When a neutral Fe vacancy in LiFeAs [P4/nmm, no. 129] (24-atom cell) is calculated with GGA-PBEsol, the DOS within ~0.4 eV of EF is 0.617 states/eV per atom, the spin polarisation of the electronic states near the Fermi level is -21.44 %, the total magnetization of the cell is 2.767 Bohr magnetons and the largest single-site spin moment (m_max) is 1.276 Bohr magnetons.
When a neutral Ti-on-W antisite defect in TiW [Pm-3m, no. 221] (32-atom cell) is calculated with r²SCAN, the DOS within ~0.4 eV of EF is 1.443 states/eV per atom.
We ran WC on Co3Ni2Cu [P-3m1, no. 164] and found that its DOS within ~0.4 eV of EF is 1.068 states/eV per atom, its spin polarisation of the electronic states near the Fermi level is -60.55 % and its largest single-site spin moment (m_max) is 1.653 Bohr magnetons.
We ran SCAN on Sb substituting for Ta (site 3 of 3) in TaMoCN [P3m1] (11.1% Sb) and found that its DOS within ~0.4 eV of EF is 0.334 states/eV per atom.
When a neutral native Au interstitial in L12 PdAu3 [Pm-3m, no. 221] (32-atom cell) is calculated with GGA-PBE, the DOS within ~0.4 eV of EF is 0.355 states/eV per atom.
When Si-site Ga (site 2 of 2) in PtPdSi2 [Pmn21, no. 31] (12.5% Ga) is calculated with GGA-PBEsol, the DOS within ~0.4 eV of EF is 0.232 states/eV per atom.
We ran RPBE on Zn substituting for Al in NbAl12 [Im-3] (1 in 24) and found that its DOS within ~0.4 eV of EF is 0.486 states/eV per atom.
When S-site Br (site 3 of 3) in NbWS3Se [P3m1, no. 156] (16.7% Br) is calculated with PBE+D3(BJ), the DOS within ~0.4 eV of EF is 0.524 states/eV per atom.